Crystal, Space group, System, Method, Result, lab value
KLiBe2H6, I4/mmm, -, r2SCAN meta-GGA, calculated band gap 3.44 eV, -
Hf2Pt2Sn, P4/mbm, -, DFT (PBE), density 14.67 g/cm³; cohesive energy 6.32 eV/atom; states at Fermi level 0.43 per eV per atom, -
AgY2CuTe4, P3m1, -, r²SCAN+rVV10, density 6.04 g/cm³; energy above competing phases 32 meV/atom; cohesive energy 4.30 eV/atom, -
SbSF, P21, -, HSE06 hybrid DFT, calculated band gap 2.01 eV, -
Sr2CoO4, P21/m, -, r2SCAN meta-GGA, density 4.38 g/cm³; energy above competing phases 57 meV/atom; cohesive energy 5.07 eV/atom, -
Bi4MnS7, C2/m, -, DFT (PBE), magnetic moment 0.00 μB/atom, -
BaLaMn2O6, R-3, -, HSE06 hybrid DFT, band gap by HSE06 1.55 eV, -
LiAsO2, P21/c, -, r2SCAN meta-GGA, volume 13.3 Å³/atom, -
Cs2As3, Fmmm, -, r²SCAN+rVV10, density 4.19 g/cm³; energy above competing phases -33 meV/atom; cohesive energy 2.74 eV/atom, -
Ti3Fe3SiAs2, P-62m, -, DFT (PBE), volume 13.6 Å³/atom, -
Li3FeNbO5, Cm, -, r²SCAN+U, largest atomic moment 3.41 μB; magnetisation 0.00 T; lead of parallel spins over the best other order -34 meV per magnetic atom, -
SrCa2SnS4, Pmn21, -, HSE06 hybrid DFT, calculated band gap 1.00 eV, -
TaMnFe2, Fm-3m, -, r2SCAN meta-GGA, magnetic moment 1.38 μB/atom, -
ScMn6GaSn5, P6mm, -, r2SCAN meta-GGA, magnetic moment 1.57 μB/atom, -
NaVW2O8, P2/c, -, r²SCAN+U, formation energy -2.33 eV/atom, -
HgSiN2, Pna21, -, r2SCAN meta-GGA, calculated band gap 0.84 eV, -
Sr5(BO3)3Cl, C2221, -, an optimally tuned hybrid with spin-orbit coupling, calculated band gap 7.23 eV, -
BaSn2P2, P63/mmc, no spin, r2SCAN meta-GGA, formation energy -0.57 eV/atom, -
Cs2NaLuCl6, P-3m1, -, r²SCAN+rVV10, magnetic moment 0.00 μB/atom, -
TlFeSe2, C2/m, -, r²SCAN+rVV10, formation energy -0.46 eV/atom, -
Ta2NiC2, I4/mmm, -, r2SCAN meta-GGA, magnetic moment 0.00 μB/atom, -
Cs2Hg3Te4, Pbcn, "gap: HSE06, wavelength: 589, thickness: 500", r2SCAN meta-GGA, calculated Kane energy of the transition across the least direct gap 4.08 eV, -
RhBC4N4, I-4m2, -, r2SCAN meta-GGA, magnetic moment 0.00 μB/atom, -
Hg3O2Cl2, I213, -, HSE06+D3, magnetic moment 0.00 μB/atom, -
Ti3C2F2, P-3m1, -, r²SCAN+rVV10, calculated band gap 0.00 eV, -
Mg2Ni3Ga, P-3m1, no spin, r2SCAN meta-GGA, volume 12.9 Å³/atom, -
SiB6, R-3m, -, DFT (PBE), density 2.37 g/cm³; energy above competing phases 78 meV/atom; cohesive energy 5.95 eV/atom; states at Fermi level 0.51 per eV per atom, "SiB6 (orthorhombic, Pnnm): density 2.43 g/cm³ (300 K, pycnometric)"
TlLuS2, R-3m, -, HSE06+D3, volume 24.1 Å³/atom, -
SrLaNiRuO6, R3, -, r²SCAN+U, formation energy -2.40 eV/atom, -
CaSiF6, Fm-3m, -, r²SCAN0, formation energy -3.88 eV/atom, CaSiF6 (tetragonal): formation enthalpy -2824 kJ/mol (298.15 K)
CsHg2TlAs2, P-3m1, -, r²SCAN+rVV10, calculated band gap 0.00 eV, -
MgTi2CN2, P-3m1, -, r²SCAN+rVV10, magnetic moment 0.00 μB/atom, -